{"formula": "Cs3Rb2NpS6", "sg": "C2/m, no. 12", "xc": "r2SCAN+rVV10", "m*_DOS (electrons) [mₑ]": 30, "effective density of states in the conduction band at 300 K [cm^-3]": 4.2e+21, "ΔE to next CB [eV]": 0.38, "effective mass (holes) [mₑ]": 5.0, "density-of-states mass md* for holes [mₑ]": 11, "effective density of states for holes at T = 300 K [cm^-3]": 8.8e+20}
{"formula": "KVSbI6", "sg": "P312, no. 149", "xc": "r2SCAN+U+rVV10", "m*_DOS (electrons) [mₑ]": 2.6, "effective density of states in the conduction band at 300 K [cm^-3]": 1.1e+20, "energy offset of the next same-spin conduction band [eV]": 0.01, "effective mass (holes) [mₑ]": 3.9, "density-of-states mass md* for holes [mₑ]": 3.0, "effective density of states for holes at T = 300 K [cm^-3]": 1.3e+20}
{"formula": "NaAmW2O8", "sg": "I-4, no. 82", "xc": "r2SCAN meta-GGA", "m*_DOS (electrons) [mₑ]": 10, "effective density of states in the conduction band at 300 K [cm^-3]": 8.1e+20, "energy offset of the next same-spin conduction band [eV]": 1.83, "E_CBM(opposite spin) − E_CBM [eV]": 1.89, "effective mass (holes) [mₑ]": 42, "density-of-states mass md* for holes [mₑ]": 24}
{"formula": "Ca3MgO4", "sg": "P4/mmm", "xc": "r2SCAN meta-GGA", "m*_DOS (electrons) [mₑ]": 1.1, "effective density of states in the conduction band at 300 K [cm^-3]": 2.8e+19, "ΔE to next CB [eV]": 0.35, "effective mass (holes) [mₑ]": 1.6, "density-of-states mass md* for holes [mₑ]": 3.2, "effective density of states for holes at T = 300 K [cm^-3]": 1.4e+20}
{"formula": "SrReO4F", "sg": "C2/m, no. 12", "xc": "r2SCAN meta-GGA", "m*_DOS (electrons) [mₑ]": 2.6, "effective density of states in the conduction band at 300 K [cm^-3]": 1.1e+20, "ΔE to next CB [eV]": 0.10, "density-of-states mass md* for holes [mₑ]": 26, "effective density of states for holes at T = 300 K [cm^-3]": 3.3e+21, "energy separation ΔE to the next valence band [eV]": 0.09}
{"formula": "FePaV2O8", "sg": "Cm, no. 8", "xc": "r2SCAN+U", "m*_DOS (electrons) [mₑ]": 5.4, "effective density of states in the conduction band at 300 K [cm^-3]": 3.2e+20, "energy offset of the next same-spin conduction band [eV]": 0.00, "E_CBM(opposite spin) − E_CBM [eV]": 0.09, "effective mass (holes) [mₑ]": 4.4, "density-of-states mass md* for holes [mₑ]": 4.4}
{"formula": "Sr(BF4)(PF6)", "sg": "P-62m, no. 189", "xc": "r2SCAN meta-GGA", "m*_DOS (electrons) [mₑ]": 0.65, "effective density of states in the conduction band at 300 K [cm^-3]": 1.3e+19, "ΔE to next CB [eV]": 1.10, "effective mass (holes) [mₑ]": 14, "density-of-states mass md* for holes [mₑ]": 13, "effective density of states for holes at T = 300 K [cm^-3]": 1.2e+21}
{"formula": "K2Cr2HAsO10", "sg": "P3221, no. 154", "xc": "r2SCAN meta-GGA", "m*_DOS (electrons) [mₑ]": 5.9, "effective density of states in the conduction band at 300 K [cm^-3]": 3.6e+20, "ΔE to next CB [eV]": 0.00, "effective mass (holes) [mₑ]": 21, "density-of-states mass md* for holes [mₑ]": 20, "effective density of states for holes at T = 300 K [cm^-3]": 2.2e+21}